First-principles data

compound & case & theory & remark & result \\
\hline
Br at the coincidence boundary between Mo (001) and TiN (001) & substituting at the most open Mo lattice site, areal density one solute per 0.79 nm², 8:9 cell matching, rotation angle 45°, TiN in-plane strains of -0.7% and -0.7% & r²SCAN & not checked against measurements; an idealized interface, with no sites tried inside the TiN & energy change on moving the solute from a substitutional site in bulk Mo to the segregation site -2.07 eV \\
As solute atom at the [1$\bar{1}$0]-axis Σ3 symmetric tilt CSL boundary on the (111) plane of bcc Mo & one solute per 0.69 nm² of boundary area & RPBE & the same calculation in r2SCAN missed its lab check & impurity segregation energy from substitutional solution in bulk molybdenum, energetically most favourable site (negative if bound) -1.11 eV \\